First-principles data

Within r²SCAN+rVV10, the band of the bend of OH bonded to Si (mixed with the Si-O stretch of OH bonded to Si; motion of the slab's own bonds; one mode per cell) at the reacting site before the step O-MoCl4* + H2S → O-MoCl3(SH)* + HCl (earlier: MoCl5 binds at O-H and loses Cl as HCl) on α-cristobalite SiO2(101) with 4.9 single silanols per nm² (1.6 nm² cell) (remark: not checked against measurements) is found to have an infrared intensity per cell for polarization perpendicular to the surface of 4.8 km/mol.